α-quartz SiO₂ [P3₂21], vacant silicon site paired with substitutional tin on the silicon site, spin-polarized, total moment 0 μB at charge state 0 and 1 μB at charge state -1; DD-r2SCAN (remark: a lower electronic state was found; the same atoms are lower as another defect; such values missed their lab check); vertical emission energy for radiative electron capture at charge state 0 2.54 eV; vertical photoionisation energy for hole release from charge state 0 8.04 eV
monoclinic HfO₂ [P2₁/c], hydrogen interstitial defect paired with substitutional indium on the hafnium site, spin-polarized, total moment 1 μB at charge state +1 and 0 μB at charge state 0; DD-r2SCAN (remark: such values missed their lab check); vertical emission energy for radiative electron capture at charge state +1 4.19 eV
4H-SiC, hydrogen interstitial defect paired with substitutional vanadium on the silicon site, at the k site of Si, total magnetic moment 1 μ_B for q = +1 and 2 μ_B for q = 0; HISS (remark: such values missed their lab check); vertical emission energy for radiative electron capture at charge state +1 1.83 eV; vertical optical ionization energy, electron to the conduction band, initial charge state 0 2.97 eV; vertical emission energy for recombination of a valence band hole with the defect in charge state 0 0.71 eV; vertical photoionisation energy for hole release from charge state +1 1.85 eV
Si, platinum on a lattice site paired with nitrogen on a lattice site, spin-polarized, total moment 0 μB at charge state +1 and 1 μB at charge state 0; DFT-HSE06 (remark: one charge is never the lowest (negative U); such energies were too low in their lab check); vertical emission energy for radiative electron capture at charge state +1 0.48 eV; vertical optical ionization energy, electron to the conduction band, initial charge state 0 0.72 eV; vertical emission energy for recombination of a valence band hole with the defect in charge state 0 0.42 eV; vertical photoionisation energy for hole release from charge state +1 0.66 eV
bixbyite Y₂O₃, substitutional germanium on the yttrium site, on Y bonded to 6 O at 2.28 Å on average, magnetization 1 μB per cell at charge 0 and 0 μB per cell at charge -1; HISS (remark: one charge is never the lowest (negative U); such values missed their lab check); vertical emission energy for radiative electron capture at charge state 0 0.91 eV; vertical optical ionization energy, electron to the conduction band, initial charge state -1 4.28 eV
InGaZnO₄ [P2/m], fluorine interstitial defect paired with substitutional silicon on the gallium site, cation-ordered cell, M = 1 μB at charge +1, M = 0 μB at charge 0, metastable structure in charge state 0; DD-r2SCAN (remark: the same atoms are lower as another defect; such values missed their lab check); vertical emission energy for radiative electron capture at charge state +1 0.72 eV; vertical photoionisation energy for hole release from charge state +1 3.36 eV
monoclinic ZrO₂, substitutional technetium on the zirconium site, spin-polarized, total moment 2 μB at charge state +1 and 3 μB at charge state 0; DFT-r2SCAN (remark: such energies were too low in their lab check); vertical emission energy for radiative electron capture at charge state +1 1.28 eV; vertical optical ionization energy, electron to the conduction band, initial charge state 0 3.84 eV
cubic BAs [F-43m], Bi on B's site, net spin 0 μB at charge +2 and 1 μB at charge +1; DFT-r2SCAN (remark: such energies were too low in their lab check); vertical emission energy for radiative electron capture at charge state +2 1.04 eV; vertical optical ionization energy, electron to the conduction band, initial charge state +1 1.19 eV; vertical emission energy for recombination of a valence band hole with the defect in charge state +1 0.18 eV; vertical photoionisation energy for hole release from charge state +2 0.34 eV
bixbyite In2O3 [Ia-3], Re on In's site, on the In site with 6 O neighbours at a mean 2.19 Å, net spin 1 μB at charge +3 and 2 μB at charge +2; DFT-HSE06 (remark: the host also self-traps holes; such energies were too low in their lab check); vertical emission energy for recombination of a valence band hole with the defect in charge state +2 0.59 eV
zinc-blende CdTe [F-43m], Cr on Cd's site, net spin 4 μB at charge 0 and 5 μB at charge -1; DD-r2SCAN (remark: such values missed their lab check); vertical emission energy for radiative electron capture at charge state 0 0.18 eV; vertical optical ionization energy, electron to the conduction band, initial charge state -1 0.51 eV; vertical emission energy for recombination of a valence band hole with the defect in charge state -1 1.29 eV; vertical photoionisation energy for hole release from charge state 0 1.62 eV
GaP, substitutional rhenium on the gallium site, spin-polarized, total moment 0 μB at charge state 0 and 1 μB at charge state -1; HISS (remark: such values missed their lab check); vertical emission energy for radiative electron capture at charge state 0 0.33 eV; vertical optical ionization energy, electron to the conduction band, initial charge state -1 0.69 eV; vertical emission energy for recombination of a valence band hole with the defect in charge state -1 1.85 eV; vertical photoionisation energy for hole release from charge state 0 2.21 eV
tetragonal SrTiO₃ [I4/mcm], substitutional platinum on the titanium site, spin-polarized, total moment 1 μB at charge state +1 and 0 μB at charge state 0; DD-r2SCAN (remark: depends on the cell's size; may include a distortion of the host itself; such values missed their lab check); vertical emission energy for radiative electron capture at charge state +1 2.14 eV; vertical photoionisation energy for hole release from charge state +1 1.61 eV
HfZrO₄ [Pc], substitutional gold on the hafnium site, spin-polarized, total moment 0 μB at charge state -3 and 1 μB at charge state -4; DD-r2SCAN (remark: it has rearranged away from the named sites; one charge is never the lowest (negative U); the host also self-traps holes; such values missed their lab check); vertical emission energy for recombination of a valence band hole with the defect in charge state -4 4.05 eV
α-Al₂O₃, hydrogen interstitial defect paired with substitutional fluorine on the oxygen site, spin magnetic moments of 1 and 0 μB in charge states +3 and +2, respectively, metastable in charge state +3; HISS (remark: the pair isn't bound at some charges; such values missed their lab check); vertical emission energy for radiative electron capture at charge state +3 7.08 eV; vertical photoionisation energy for hole release from charge state +3 2.37 eV
A-La₂O₃, substitutional titanium on the lanthanum site, spin-polarized, total moment 0 μB at charge state +1 and 1 μB at charge state 0; DD-r2SCAN (remark: such values missed their lab check); vertical emission energy for radiative electron capture at charge state +1 0.12 eV; vertical optical ionization energy, electron to the conduction band, initial charge state 0 3.14 eV
beta-Si₃N₄, substitutional oxygen on the nitrogen site paired with substitutional aluminum on the silicon site, on N bonded to 3 Si at 1.73 Å on average, magnetization 1 μB per cell at charge -1 and 0 μB per cell at charge -2; DFT-r2SCAN (remark: one charge is never the lowest (negative U); the pair isn't bound at some charges; such energies were too low in their lab check); vertical emission energy for radiative electron capture at charge state -1 0.11 eV; vertical optical ionization energy, electron to the conduction band, initial charge state -2 2.62 eV; vertical emission energy for recombination of a valence band hole with the defect in charge state -2 2.36 eV; vertical photoionisation energy for hole release from charge state -1 4.88 eV
β-Ga₂O₃ [C2/m], substitutional gold on the gallium site, on Ga bonded to 6 O at 2.00 Å on average, magnetization 0 μB per cell at charge 0 and 1 μB per cell at charge -1; DD-r2SCAN (remark: such values missed their lab check); vertical emission energy for radiative electron capture at charge state 0 0.31 eV; vertical optical ionization energy, electron to the conduction band, initial charge state -1 3.20 eV
rutile TiO₂, substitutional ruthenium on the titanium site, spin magnetic moments of 3 and 2 μB in charge states +1 and 0, respectively, metastable in charge state +1; DFT-r2SCAN (remark: depends on the cell's size; such energies were too low in their lab check); vertical emission energy for radiative electron capture at charge state +1 0.34 eV; vertical optical ionization energy, electron to the conduction band, initial charge state 0 1.82 eV
C [Fd-3m], As on C's site next to a vacancy of C, net spin 2 μB at charge +1 and 1 μB at charge 0; HISS (remark: such values missed their lab check); vertical emission energy for radiative electron capture at charge state +1 4.98 eV; vertical optical ionization energy, electron to the conduction band, initial charge state 0 5.33 eV; vertical emission energy for recombination of a valence band hole with the defect in charge state 0 0.69 eV; vertical photoionisation energy for hole release from charge state +1 1.04 eV
GaN, substitutional phosphorus on the nitrogen site paired with substitutional aluminum on the gallium site, spin-polarized, total moment 1 μB at charge state +1 and 0 μB at charge state 0; HISS (remark: the pair isn't bound at some charges; such values missed their lab check); vertical emission energy for radiative electron capture at charge state +1 3.06 eV; vertical photoionisation energy for hole release from charge state +1 1.00 eV